Computed values

Within HSE06 + spin-orbit coupling, p-type conduction in SbSeTe (C2/m) is found to have a Seebeck coefficient at 600 K (doping 1e+18 per cm³) of 9 μV/K, a Seebeck coefficient at 600 K (doping 1e+19 per cm³) of 274 μV/K, a Seebeck coefficient at 600 K (doping 1e+20 per cm³) of 248 μV/K and a Seebeck coefficient at 600 K (doping 1e+21 per cm³) of 107 μV/K.
Within HSE06 + spin-orbit coupling, p-type conduction in AlBiMg₂O₆ (R3) is found to have a Seebeck coefficient at 600 K (doping 1e+18 per cm³) of 843 μV/K, a Seebeck coefficient at 600 K (doping 1e+19 per cm³) of 645 μV/K, a Seebeck coefficient at 600 K (doping 1e+20 per cm³) of 447 μV/K and a Seebeck coefficient at 600 K (doping 1e+21 per cm³) of 252 μV/K.
Within r2SCAN + spin-orbit coupling, p-type conduction in AgBGeO₄ (I4̄) is found to have a Seebeck coefficient at 600 K (doping 1e+18 per cm³) of 834 μV/K, a Seebeck coefficient at 600 K (doping 1e+19 per cm³) of 636 μV/K, a Seebeck coefficient at 600 K (doping 1e+20 per cm³) of 438 μV/K and a Seebeck coefficient at 600 K (doping 1e+21 per cm³) of 240 μV/K.
N-type conduction in IrPSb (P2₁/c) was studied in HSE06 + spin-orbit coupling, where its Seebeck coefficient at 600 K (doping 1e+18 per cm³) equals -736 μV/K, its Seebeck coefficient at 600 K (doping 1e+19 per cm³) equals -538 μV/K, its Seebeck coefficient at 600 K (doping 1e+20 per cm³) equals -342 μV/K and its Seebeck coefficient at 600 K (doping 1e+21 per cm³) equals -162 μV/K.
Within r2SCAN + spin-orbit coupling, electrons in Ge(PO4)F (Pnma) is found to have a Seebeck coefficient at 600 K (doping 1e+18 per cm³) of -499 μV/K, a Seebeck coefficient at 600 K (doping 1e+19 per cm³) of -303 μV/K and a Seebeck coefficient at 600 K (doping 1e+20 per cm³) of -128 μV/K.
Electrons in SrSb2O4 (C2/m) was studied in HSE06 + spin-orbit coupling, where its Seebeck coefficient at 600 K (doping 1e+18 per cm³) equals -694 μV/K, its Seebeck coefficient at 600 K (doping 1e+19 per cm³) equals -496 μV/K, its Seebeck coefficient at 600 K (doping 1e+20 per cm³) equals -304 μV/K and its Seebeck coefficient at 600 K (doping 1e+21 per cm³) equals -148 μV/K.
Within HSE06 + spin-orbit coupling, n-type conduction in AlGaO₃ (Pna2₁) is found to have a Seebeck coefficient at 600 K (doping 1e+18 per cm³) of -447 μV/K, a Seebeck coefficient at 600 K (doping 1e+19 per cm³) of -254 μV/K and a Seebeck coefficient at 600 K (doping 1e+20 per cm³) of -93 μV/K.
Within HSE06 + spin-orbit coupling, n-type conduction in O₈P₂SrZr (P1̄) (remark: The electrons are so heavy that they may hop rather than move in bands, which the calculation assumes) is found to have a Seebeck coefficient at 600 K (doping 1e+18 per cm³) of -783 μV/K, a Seebeck coefficient at 600 K (doping 1e+19 per cm³) of -584 μV/K, a Seebeck coefficient at 600 K (doping 1e+20 per cm³) of -386 μV/K and a Seebeck coefficient at 600 K (doping 1e+21 per cm³) of -188 μV/K.
Holes in BaSr2Ti2O7 (I4/mmm) was studied in HSE06 + spin-orbit coupling, where its Seebeck coefficient at 600 K (doping 1e+18 per cm³) equals 764 μV/K, its Seebeck coefficient at 600 K (doping 1e+19 per cm³) equals 567 μV/K, its Seebeck coefficient at 600 K (doping 1e+20 per cm³) equals 373 μV/K and its Seebeck coefficient at 600 K (doping 1e+21 per cm³) equals 206 μV/K.
Within HSE06 + spin-orbit coupling, holes in BiS2 (P21) is found to have a Seebeck coefficient at 600 K (doping 1e+18 per cm³) of 682 μV/K, a Seebeck coefficient at 600 K (doping 1e+19 per cm³) of 484 μV/K, a Seebeck coefficient at 600 K (doping 1e+20 per cm³) of 290 μV/K and a Seebeck coefficient at 600 K (doping 1e+21 per cm³) of 113 μV/K.
Within HSE06 + spin-orbit coupling, electrons in Sr2SeS (R-3m) is found to have a Seebeck coefficient at 600 K (doping 1e+18 per cm³) of -580 μV/K, a Seebeck coefficient at 600 K (doping 1e+19 per cm³) of -383 μV/K, a Seebeck coefficient at 600 K (doping 1e+20 per cm³) of -194 μV/K and a Seebeck coefficient at 600 K (doping 1e+21 per cm³) of -60 μV/K.
Electrons in CdO (R3m) was studied in HSE06 + spin-orbit coupling, where its Seebeck coefficient at 600 K (doping 1e+18 per cm³) equals -355 μV/K, its Seebeck coefficient at 600 K (doping 1e+19 per cm³) equals -172 μV/K and its Seebeck coefficient at 600 K (doping 1e+20 per cm³) equals -56 μV/K.
N-type conduction in CaLiSb (Pnma) was studied in HSE06 + spin-orbit coupling, where its Seebeck coefficient at 600 K (doping 1e+18 per cm³) equals -621 μV/K, its Seebeck coefficient at 600 K (doping 1e+19 per cm³) equals -423 μV/K, its Seebeck coefficient at 600 K (doping 1e+20 per cm³) equals -231 μV/K and its Seebeck coefficient at 600 K (doping 1e+21 per cm³) equals -81 μV/K.
Within HSE06 + spin-orbit coupling, n-type conduction in Ba₂O₇Ta₂ (C2/m) is found to have a Seebeck coefficient at 600 K (doping 1e+18 per cm³) of -504 μV/K, a Seebeck coefficient at 600 K (doping 1e+19 per cm³) of -308 μV/K and a Seebeck coefficient at 600 K (doping 1e+20 per cm³) of -131 μV/K.
Within HSE06 + spin-orbit coupling, electrons in Be2Si2AsP3 (C2) is found to have a Seebeck coefficient at 600 K (doping 1e+18 per cm³) of -518 μV/K, a Seebeck coefficient at 600 K (doping 1e+19 per cm³) of -326 μV/K, a Seebeck coefficient at 600 K (doping 1e+20 per cm³) of -166 μV/K and a Seebeck coefficient at 600 K (doping 1e+21 per cm³) of -68 μV/K.
P-type conduction in H₄Na₂O₇Te₂ (P1̄) was studied in r2SCAN + spin-orbit coupling, where its Seebeck coefficient at 600 K (doping 1e+18 per cm³) equals 768 μV/K, its Seebeck coefficient at 600 K (doping 1e+19 per cm³) equals 570 μV/K, its Seebeck coefficient at 600 K (doping 1e+20 per cm³) equals 371 μV/K and its Seebeck coefficient at 600 K (doping 1e+21 per cm³) equals 172 μV/K.
N-type conduction in O₁₂UY₆ (R3̄) was studied in r2SCAN + spin-orbit coupling (remark: The electrons are so heavy that they may hop rather than move in bands, which the calculation assumes), where its Seebeck coefficient at 600 K (doping 1e+18 per cm³) equals -762 μV/K, its Seebeck coefficient at 600 K (doping 1e+19 per cm³) equals -564 μV/K, its Seebeck coefficient at 600 K (doping 1e+20 per cm³) equals -364 μV/K and its Seebeck coefficient at 600 K (doping 1e+21 per cm³) equals -155 μV/K.
N-type conduction in CdSeTe₄Zn₄ (Imm2) was studied in r2SCAN + spin-orbit coupling, where its Seebeck coefficient at 600 K (doping 1e+18 per cm³) equals -308 μV/K, its Seebeck coefficient at 600 K (doping 1e+19 per cm³) equals -135 μV/K and its Seebeck coefficient at 600 K (doping 1e+20 per cm³) equals -56 μV/K.
Within HSE, n-type conduction in S₅SnTb₂ (Pbam) is found to have a Seebeck coefficient at 600 K (doping 1e+18 per cm³) of -430 μV/K, a Seebeck coefficient at 600 K (doping 1e+19 per cm³) of -240 μV/K and a Seebeck coefficient at 600 K (doping 1e+20 per cm³) of -105 μV/K.
P-type conduction in CNa₂S₃ (C2/c) was studied in HSE06 + spin-orbit coupling, where its Seebeck coefficient at 600 K (doping 1e+18 per cm³) equals 712 μV/K, its Seebeck coefficient at 600 K (doping 1e+19 per cm³) equals 514 μV/K, its Seebeck coefficient at 600 K (doping 1e+20 per cm³) equals 315 μV/K and its Seebeck coefficient at 600 K (doping 1e+21 per cm³) equals 120 μV/K.
N-type conduction in 3R-MoSSe (R3m) was studied in HSE06 + spin-orbit coupling, where its Seebeck coefficient at 600 K (doping 1e+18 per cm³) equals -718 μV/K, its Seebeck coefficient at 600 K (doping 1e+19 per cm³) equals -520 μV/K, its Seebeck coefficient at 600 K (doping 1e+20 per cm³) equals -324 μV/K and its Seebeck coefficient at 600 K (doping 1e+21 per cm³) equals -144 μV/K.
P-type conduction in F₆K₂Ti (P6₃mc) was studied in r2SCAN + spin-orbit coupling (remark: The holes are so heavy that they may hop rather than move in bands, which the calculation assumes), where its Seebeck coefficient at 600 K (doping 1e+18 per cm³) equals 897 μV/K, its Seebeck coefficient at 600 K (doping 1e+19 per cm³) equals 699 μV/K, its Seebeck coefficient at 600 K (doping 1e+20 per cm³) equals 500 μV/K and its Seebeck coefficient at 600 K (doping 1e+21 per cm³) equals 303 μV/K.
Within HSE06 + spin-orbit coupling, n-type conduction in BO₃Y (Cmcm) is found to have a Seebeck coefficient at 600 K (doping 1e+18 per cm³) of -725 μV/K, a Seebeck coefficient at 600 K (doping 1e+19 per cm³) of -526 μV/K, a Seebeck coefficient at 600 K (doping 1e+20 per cm³) of -329 μV/K and a Seebeck coefficient at 600 K (doping 1e+21 per cm³) of -143 μV/K.
Within HSE06 + spin-orbit coupling, holes in Zn2GeSiAs4 (I-4) is found to have a Seebeck coefficient at 600 K (doping 1e+18 per cm³) of 552 μV/K, a Seebeck coefficient at 600 K (doping 1e+19 per cm³) of 358 μV/K, a Seebeck coefficient at 600 K (doping 1e+20 per cm³) of 185 μV/K and a Seebeck coefficient at 600 K (doping 1e+21 per cm³) of 76 μV/K.